{"compound": "unsupported 6-cation-layer HfO2 (101) slab cleaved from the tetragonal P42/nmc phase", "system": "indexed on a 3.6 × 3.6 × 5.2 Å cell, bare, doped with 1 Zr for Hf per 45 Å² cell, dopants in the second cation layer", "method": "r²SCAN+rVV10", "remark": "not checked against measurements; the doped film is only metastable; the k-mesh can miss a band edge", "ionisation energy (face near the dopants) [eV]": 7.16, "ionisation energy (far face) [eV]": 7.15, "electron affinity (face near the dopants) [eV]": 2.56, "electron affinity (far face) [eV]": 2.56, "calculated band gap (counting any surface states) [eV]": 4.6}
{"compound": "freestanding (111)-oriented monoclinic ZrO2 (P21/c) thin film with a thickness of 2 cation layers", "system": "clean slab", "method": "HSE06 on r²SCAN+rVV10 geometries", "remark": "not checked against measurements; the k-mesh can miss a band edge", "ionisation energy (mean of both faces) [eV]": 7.79, "electron affinity (mean of both faces) [eV]": 2.32, "calculated band gap (counting any surface states) [eV]": 5.5}